Computed values

- Al2NP (P-4m2): vdW-DF3-opt2 (remark: without LO-TO splitting) top optical phonon 601 cm-1
- Na2BeGeSe3S (P1), +1.5% biaxial strain in the (001) plane: r2SCAN density 3.464 g/cm³, mean distance to the nearest neighbour 2.359 Å, shortest distance from Na to its first shell of neighbours 2.800 Å, strain normal to the (001) plane -0.669 %
- Pd9AlIn2 (Immm), +2.4% biaxial strain in the (001) plane, other dimensions held: PET-MAD-S 1.6 (machine-learned potential) (remark: without LO-TO splitting) top optical phonon 211 cm-1
- AgZn<sub>3</sub>InTe<sub>5</sub> (P1): TASK hole mass (harmonic mean over directions) 0.332 m_e
- NbCoGa<sub>2</sub> (P4/mmm), with the lattice vectors of VCoGa<sub>2</sub>: OFR2 density of states within about 0.2 eV of the Fermi level 0.445 states/eV per atom, mean Fermi velocity 4.450 10⁵ m/s, spin polarisation near the Fermi level 25.95 %, largest spin moment on one atom 0.411 μB
- CaLaIn<sub>4</sub> (Imm2): vdW-DF2 calculated band gap 0.00 eV
- ordered Mg<sub>0.5</sub>Zn<sub>0.5</sub>PbBr<sub>4</sub> (C2/m), uniaxial strain ∥ [010]: -4.5%: B1WC calculated smallest direct gap 3.720 eV
- B<sub>2</sub>CS (I-42d): LMBJ hole mass (harmonic mean over directions) 0.388 m_e
- Al<sub>6</sub>C<sub>3</sub>Te<sub>2</sub>S (C2): PET-OMat-S (machine-learned potential) energy of formation -0.19 eV/atom
- h-BN-type magnesium oxide, +1.5% isotropic strain within the (11-20) plane: PBEsol on HSE06 bands + SOC electron mobility at 300 K (mean over directions) 222.7 cm²/(V s), electron mobility at 300 K (in the strained plane, on average) 216.7 cm²/(V s), electron mobility at 300 K (normal to the strained plane) 234.8 cm²/(V s); vs observed: unstrained MgO (rocksalt, Fm-3m): electron mobility 10 cm²/(V s) (300 K, Hall mobility)
- SrNiCuGa (R3m): HSE03 volume 20.4 Å³/atom
- Lu<sub>3</sub>InS (Pm-3m): PET-MAD-S 1.6 (machine-learned potential) energy of formation -0.95 eV/atom
- ordered Mg<sub>0.4</sub>Hg<sub>0.2</sub>Zn<sub>0.4</sub>S (R3m): PET-OMat-S (machine-learned potential) volume 22.6 Å³/atom
- YCoIrGe2 (I-4m2): r2SCAN-L density of states within about 0.2 eV of the Fermi level 0.446 states/eV per atom
- LaTaN<sub>2</sub>O (Fmm2): MACE-MPA-0 (machine-learned potential) volume 13.4 Å³/atom
- Sc<sub>3</sub>PtGa<sub>5</sub> (P-62m): PBEsol (remark: without LO-TO splitting) top optical phonon 250 cm-1
- Y<sub>2</sub>B (R-3m): PET-OMat-S (machine-learned potential) (remark: without LO-TO splitting) top optical phonon 386 cm-1
- calcium selenate (Pmn2<sub>1</sub>): HSE06 calculated smallest direct gap 6.324 eV, hole mass (harmonic mean over directions) 2.511 m_e
- magnesium metastannate (P2<sub>1</sub>/m), +1.5% isotropic strain within the (001) plane: SOGGA11-X calculated smallest direct gap 5.376 eV
- CsSrH<sub>2</sub>F (P4/mmm), with the lattice vectors of CsCaH<sub>2</sub>F: r2SCAN lowest optical phonon at the zone centre (negative if imaginary) -37.35 cm⁻¹, mean electronic relative permittivity 2.989, long-wavelength refractive index (mean over directions) 1.729, birefringence (extraordinary less ordinary index) 0.003
- Mg<sub>2</sub>CdO<sub>3</sub> (I4/mmm): PBEsol (remark: doubtful) lattice thermal conductivity along the c axis at 300 K 3.589 W/(m K)
- Sc<sub>5</sub>Al<sub>2</sub>N<sub>7</sub> (R-3m), +1.5% isotropic strain within the (0001) plane: r2SCAN volume 10.7 Å³/atom
- B<sub>5</sub>N<sub>2</sub>P<sub>2</sub>As (Imm2): r2SCANh calculated smallest direct gap 1.661 eV
- Ta<sub>2</sub>Si<sub>3</sub>C<sub>5</sub> (P3m1): MACE-MPA-0 (machine-learned potential) bulk modulus 178 GPa
- MgHgS2 (P3m1), +1.5% uniaxial strain along [1-100]: r2SCAN+D3(BJ) energy relative to the unstrained cell 0.795 meV/atom, uniaxial stress, positive in tension 0.719 GPa
- BaCuGaSi<sub>2</sub> (I-4m2): MS-B86bl density of states within about 0.2 eV of the Fermi level 0.205 states/eV per atom
- ScRhPt2 (No. 123), uniaxial strain ε = +2% along [100]: optB88-vdW volume 15.9 Å³/atom
- NbV<sub>5</sub>Ir<sub>2</sub> (P-4m2): r2SCAN density of states within about 0.4 eV of the Fermi level 0.750 states/eV per atom, highest zone-centre vibration of the computed cell 359.4 cm⁻¹, energy of mixing from Nb3Ir and V3Ir in the Pm-3n structure 40.03 meV/atom
- WMo5 (Cmmm): HSE06 energy of formation 0.00 eV/atom
- SnPbSi2O8 (C2/m): r2SCAN energy of formation -1.96 eV/atom
- ZrMoSi<sub>2</sub> (P2<sub>1</sub>/m): LDA density of states within about 0.2 eV of the Fermi level 0.479 states/eV per atom
- B1 indium arsenide, uniaxial strain ∥ [110]: -3%: r2SCAN lowest optical phonon at the zone centre (negative if imaginary) 107.8 cm⁻¹